DFT results

According to DFT-PBE, ordered Ta0.5Nb0.5N [P-6m2] (remark: without LO-TO splitting) has a highest Γ-point phonon frequency of 640 cm⁻¹. At the DFT-PBEsol level, ordered CuCl0.5Br0.5 [Pmc2_1] shows a cell length a of 3.836 Å, a length of lattice vector b of 6.615 Å, a lattice constant c of 6.347 Å, a density of 5.000 g/cm³, a mean distance to the closest neighbouring atom of 2.315 Å and a shortest interatomic distance d_min of 2.275 Å.